DFT results

r²SCAN predicts that PtIn2 in Fm-3m has a shear modulus of 31 GPa and a Young's modulus of 86 GPa.

GGA-PBE gives Zr₂Ti₇O₉ in P6̄2m, no. 189 a shear modulus of 126 GPa and a Young's modulus of 315 GPa.

r²SCAN predicts that Cs₂GeF₆ in Fm3̄m, no. 225 has a shear modulus of 7 GPa and a Young's modulus of 18 GPa.

r²SCAN predicts that LaGd₄N₅ in R3̄m, no. 166 has a shear modulus of 102.1 GPa and a Young's modulus of 250 GPa.

GGA-PBE predicts that ReO₃ in P6₃/mmc, no. 194 has a shear modulus of 116 GPa and a Young's modulus of 295 GPa. Measurements on ReO3 (cubic, Pm-3m) find a shear modulus of 110.4 GPa (300 K, Hill average from single-crystal elastic constants, ultrasonic pulse).

r²SCAN predicts that NaHSe in Cc, no. 9 has a shear modulus of 2.5 GPa.

r²SCAN predicts that BaPdC₂ in P4/nmm, no. 129 has a shear modulus of 21 GPa and a Young's modulus of 55 GPa.

GGA-PBE predicts that half-Heusler MgCuBi has a shear modulus of 28 GPa and a Young's modulus of 72 GPa.

GGA-PBE predicts that Ti₂VIr₃Ga₃ in P6₃/mmc, no. 194 has a shear modulus of 34.3 GPa and a Young's modulus of 97 GPa.

r²SCAN gives CuScS₂ in P3m1, no. 156 a shear modulus of 41 GPa and a Young's modulus of 107 GPa.

r²SCAN gives double perovskite Sr₂ScTaO₆ in P2₁/c, no. 14 a shear modulus of 91.3 GPa and a Young's modulus of 231 GPa.

r²SCAN predicts that TiNiCuIn in F4̄3m, no. 216 has a shear modulus of 52 GPa and a Young's modulus of 140 GPa.